Task: estimate the r²SCAN+rVV10 result for one CO$_{2}$ molecule on an unsupported monolayer of h-BN perforated by an 16-atom pore with the four-ring pyrene geometry and 10 singly H-capped rim atoms (transition state for passage through the defect, whose two faces differ after relaxation, one taken as the upper).
Answer: maximum guest harmonic frequency in the rigid-sheet approximation 2414 1/cm, wavenumber of the guest's 2nd highest vibration in the harmonic approximation (sheet immobilised) 1355 1/cm, 3rd largest harmonic wavenumber from the guest-only partial Hessian (sheet fixed) 649 1/cm and 4th highest harmonic wavenumber of the guest species (membrane atoms fixed) 639 1/cm

Task: estimate the r²SCAN+rVV10 result for one O atom on free-standing monolayer h-BN with a 21.8° tilt boundary of pentagons and heptagons, with B-B bonds (the relaxed defect's two sides differ, and one is called the upper, at the transition state for passing through) (remark: bonds of the sheet break open; within the noise).
Answer: partial-Hessian harmonic wavenumber of the guest, 3rd highest mode, imaginary reported as negative -61 1/cm